Computed values

tetragonal BiCaBa [I4/mmm] by r²SCAN with spin-orbit coupling -> signed inversion gap at the r2SCAN level (positive if normal, negative if inverted) 0.29 eV
AcP [Fm-3m] by r²SCAN with spin-orbit coupling -> signed inversion gap at the r2SCAN level (positive if normal, negative if inverted) 0.27 eV
monoclinic BiBr [C2/m] by r²SCAN with spin-orbit coupling -> signed inversion gap at the r2SCAN level (positive if normal, negative if inverted) -0.05 eV
rhombohedral SnBaI [R-3m] by r²SCAN with spin-orbit coupling -> signed inversion gap at the r2SCAN level (positive if normal, negative if inverted) -0.19 eV
cubic AuCaN [F-43m] by r²SCAN with spin-orbit coupling -> signed inversion gap at the r2SCAN level (positive if normal, negative if inverted) -2.54 eV
CuPt-ordered InGaAs2 [R3m] by r²SCAN with spin-orbit coupling -> signed inversion gap at the r2SCAN level (positive if normal, negative if inverted) 0.08 eV
rhombohedral SnPo [R-3m] by r²SCAN with spin-orbit coupling -> signed inversion gap at the r2SCAN level (positive if normal, negative if inverted) -0.79 eV
Pb2SbCl [P-6m2] by r²SCAN with spin-orbit coupling -> signed inversion gap at the r2SCAN level (positive if normal, negative if inverted) -0.77 eV
tetragonal Bi<sub>4</sub>RuI<sub>2</sub> [I4/m] by r²SCAN with spin-orbit coupling -> signed inversion gap at the r2SCAN level (positive if normal, negative if inverted) 0.65 eV
tetradymite-type Bi<sub>2</sub>Te<sub>2</sub>Se [R-3m] by r²SCAN with spin-orbit coupling -> signed inversion gap at the r2SCAN level (positive if normal, negative if inverted) -0.25 eV
rhombohedral TlSbTe<sub>2</sub> [R-3m] by r²SCAN with spin-orbit coupling -> signed inversion gap at the r2SCAN level (positive if normal, negative if inverted) -0.05 eV
rhombohedral Sn<sub>2</sub>SrAs<sub>2</sub> [R-3m] by r²SCAN with spin-orbit coupling -> signed inversion gap at the r2SCAN level (positive if normal, negative if inverted) -0.10 eV
CaAgP [P63/mmc] by r²SCAN with spin-orbit coupling -> signed inversion gap at the r2SCAN level (positive if normal, negative if inverted) 0.61 eV
triclinic WI<sub>4</sub>Cl<sub>2</sub> [P-1] by r²SCAN with spin-orbit coupling -> signed inversion gap at the r2SCAN level (positive if normal, negative if inverted) -0.02 eV
BaMgGe [P4/nmm] by r²SCAN with spin-orbit coupling -> signed inversion gap at the r2SCAN level (positive if normal, negative if inverted) -0.41 eV
trigonal SnGaBaH [P3m1] by r²SCAN with spin-orbit coupling -> signed inversion gap at the r2SCAN level (positive if normal, negative if inverted) 0.49 eV